{"formula": "the reaction Mo(cyclo[CCHCHCHCHCH])* → Mo* + cyclo[CCHCHCHCHCH]* on Mo(321) precovered with 7.2 C per nm²", "case": "1.11 nm² cell", "xc": "optB88-vdW//rev-vdW-DF2", "remark": "the same calculation in rev-vdW-DF2 missed its lab check on clean surfaces' barriers; the barrier may be far too high, as the path may not begin at the reactant's lowest pose; the surface itself rearranges", "energy of the transition state less that on the clean surface, both relative to the gas [eV]": -0.43}
{"formula": "reaction AlH3(N(CH3)3)* → AlH2(N(CH3)3)* + H* on Al/Ni-terminated NiAl(110) precovered with 1.2 acac per nm²", "case": "1.64 nm² cell, acac: acetylacetonate", "xc": "r2SCAN+rVV10//rev-vdW-DF2", "remark": "the same calculation in rev-vdW-DF2 missed its lab check on clean surfaces' barriers; the clean surface's cell may differ in width", "energy of the transition state less that on the clean surface, both relative to the gas [eV]": 0.07}
{"formula": "H2O(a) → OH(a) + H(a) on Si-terminated t-MoSi2(112) predosed to a coverage of 14.5 O atoms/nm²", "case": "surface cell area 1.24 nm²", "xc": "r2SCAN+rVV10//rev-vdW-DF2", "remark": "the same calculation in rev-vdW-DF2 missed its lab check on clean surfaces' barriers; the layer has a lower arrangement that the search missed; the barrier may be too high, as the path starts above the reactants' lowest state; the surface itself rearranges; the layer rearranges into a higher form than its reference, and a lower one may exist; may include a further rebuilding of the surface", "energy of the transition state less that on the clean surface, both relative to the gas [eV]": 0.11}
{"formula": "the reaction Ru(EtCp)(dmpd)* + O* → Ru(CH3C(CH)CHC(CH2)CH3)(EtCp)* + OH* on Ru(0001) precovered with 7.5 O per nm²", "case": "1.59 nm² cell, dmpd: 2,4-dimethylpentadienyl", "xc": "optB88-vdW//rev-vdW-DF2", "remark": "the same calculation in rev-vdW-DF2 missed its lab check on clean surfaces' barriers; the clean surface's cell may differ in width", "energy of the transition state less that on the clean surface, both relative to the gas [eV]": 0.36}
{"formula": "reaction Rh(CO)* → Rh* + CO* on Rh(111) precovered with 9.9 AlCl per nm²", "case": "surface cell area 1.01 nm²", "xc": "rev-vdW-DF2", "remark": "this method missed its lab check on clean surfaces' barriers", "energy of the transition state less that on the clean surface, both relative to the gas [eV]": 1.09}
{"formula": "reaction Cu(acac)2* → Cu(acac)* + acac* on Al-terminated θ-CuAl2(001) precovered with 1.6 acac per nm²", "case": "1.83 nm² cell, acac: acetylacetonate", "xc": "rev-vdW-DF2", "remark": "this method missed its lab check on clean surfaces' barriers; the barrier may be far too high, as the path may not begin at the reactant's lowest pose; the saddle has no imaginary mode on a rigid slab; the surface itself rearranges; the clean surface's value is doubtful; it binds differently on the clean surface", "energy of the transition state less that on the clean surface, both relative to the gas [eV]": 0.87}
{"formula": "reaction SiH2I2* → SiH2I* + I* on Si-terminated PtSi(011) (axes b < a < c) precovered with 3.8 CH2CHCH2 per nm²", "case": "surface cell area 1.58 nm²", "xc": "RPBE//rev-vdW-DF2", "remark": "the barrier may be too high, as the path starts above the reactants' lowest state; it binds differently on the clean surface", "energy of the transition state less that on the clean surface, both relative to the gas [eV]": 1.30}
{"formula": "SiH4* → SiH3* + H* on Si-terminated C54-TiSi2(111) with 7.3 Cl/nm² preadsorbed", "case": "surface cell area 1.36 nm²", "xc": "r2SCAN+rVV10//rev-vdW-DF2", "remark": "the same calculation in rev-vdW-DF2 missed its lab check on clean surfaces' barriers; the layer has a lower arrangement that the search missed; the surface itself rearranges; counts from the reactant's rearranged layer; the top may be too high, as its layer is in a higher form than the reactant's; may include a further rebuilding of the surface; the clean surface's value is doubtful; it binds differently on the clean surface", "energy of the transition state less that on the clean surface, both relative to the gas [eV]": 0.71}
{"formula": "reaction Ru(chd)* → Ru* + chd* on Al-terminated RuAl(100) precovered with 9.3 Al per nm²", "case": "1.07 nm² cell, chd: 1,3-cyclohexadiene", "xc": "rev-vdW-DF2", "remark": "this method missed its lab check on clean surfaces' barriers; only an estimate, as no saddle converged; the clean surface's value is doubtful", "energy of the transition state less that on the clean surface, both relative to the gas [eV]": -1.02}
{"formula": "reaction Ni(CH2CHCH2)(Cp)* → Ni(CH2CHCH)(Cp)* + H* on Ni/Si-terminated NiSi(111) precovered with 2.6 Si per nm²", "case": "surface cell area 1.16 nm²", "xc": "r2SCAN+rVV10//rev-vdW-DF2", "remark": "the same calculation in rev-vdW-DF2 missed its lab check on clean surfaces' barriers; the clean surface was searched harder than the layer; it binds differently on the clean surface", "energy of the transition state less that on the clean surface, both relative to the gas [eV]": 0.08}
{"formula": "O2(ads) → 2 O(ads) on acac-covered Ir(111) (1.9 ligands nm⁻²)", "case": "1.61 nm² cell, acac: acetylacetonate", "xc": "optB88-vdW//rev-vdW-DF2", "remark": "the same calculation in rev-vdW-DF2 missed its lab check on clean surfaces' barriers; the barrier may be too high, as the path starts above the reactants' lowest state; the clean surface's cell may differ in width", "energy of the transition state less that on the clean surface, both relative to the gas [eV]": -0.11}